Computed values

PBE predicts that cubic tantalum(II) oxide in Pm3̄m (no spin) has a formation energy of -1.96 eV/atom.
r2SCAN predicts that rhombohedral LaC₆ in R3̄m has a formation energy of -0.14 eV/atom.